Simulation summary

formula, case, theory, remark, result
isolated slab with 6 metal-atom layers built from bulk P42/nmc Hf0.5Zr0.5O2 in the (001) orientation, "hkl relative to a 3.6 Å × 3.6 Å × 5.2 Å cell, alternating Hf and Zr cation planes, each surface covered with 1 HCl per 26 Å² cell", r2SCAN on r2SCAN+rVV10 geometries, "not checked against measurements; the film left that phase as it relaxed, and what it became depends on the search; the bare film is only metastable", "energy of adsorption on the initially bare film, per HCl (negative when energetically favoured) -1.923 eV"
a free-standing (001) film of 3 cation layers cut from polar orthorhombic (Pca21) HfO2, "polar axis c, with 2 H2O taken up on each face and 1 × (H⁺ taken off on the positive face and H⁺ added on the negative face) per 26 Å² cell", r2SCAN on r2SCAN+rVV10 geometries, not checked against measurements; the bare film is only metastable, E_ads(H2O) per cell vs. the bare slab (negative = favourable) -8.701 eV
"freestanding (100)-oriented ZrO2 thin film 6 cation layers thick, cut from the ferroelectric orthorhombic Pca2_1 phase", "top and bottom surfaces each with 2 adsorbed NH3 per 26 Å² cell, polar direction c", PBEsol on r2SCAN+rVV10 geometries, not checked against measurements; the bare film is only metastable, "energy of adsorption on the initially bare film, per NH3 (negative when energetically favoured) -0.841 eV"